1. Al2 La1 Pt2 Sc1 (space group P-3m1), under 8 GPa: HISS (remark: without LO-TO splitting) highest zone-center phonon frequency 359 cm-1
2. calomel (mercurous chloride): rev-vdW-DF2 (remark: without LO-TO splitting) highest zone-center phonon frequency 255 cm-1; vs expt.: highest zone-centre phonon = 270 cm⁻¹ (A1g symmetric Hg-Cl stretch, Raman)